Calculated properties

Within transition-state theory on r2SCAN+rVV10 (no better than guessing on published processes), the initial uptake of Si(NCO)4 with no inhibitor on bare Cu(111) versus methylated amorphous SiO2 (a model of SiOCH), with 2.8 Si-CH3 and 1.4 OH per nm² (precursor at 10 Pa) (remark: this method missed its lab check on sticking probabilities; first steps on ideal surfaces, not a film's selectivity; one patch of a glass that a learned potential made; the limits are for a further step that takes 1 s or no time; the slab may have a lower form; this approach missed its lab check on selectivity; uptake on Cu(111) may be too high) is found to have a lower limit of log10 of the uptake rate on Cu(111) over that on SiOCH (350 °C) of 0.6 and a upper limit of log10 of the uptake rate on Cu(111) over that on SiOCH (350 °C) of 2.5.